Simulation summary

At the RPBE level, an ordered alloy with Sc on 1 of 8 Al sites in AlN [P63mc] (wurtzite structure, neutral Al7ScN8 cell of symmetry P3m1, in tension along [0001], other stresses relaxed) shows a σ$_{true}$ at 1% tensile strain of 2.50 GPa, a σ$_{true}$ at 2.5% tensile strain of 6.43 GPa, a σ$_{true}$ at 5% tensile strain of 13.1 GPa, a σ$_{true}$ at 7.5% tensile strain of 19.5 GPa, a σ$_{true}$ at 10% tensile strain of 25.1 GPa and a σ$_{true}$ at 12.5% tensile strain of 29.1 GPa.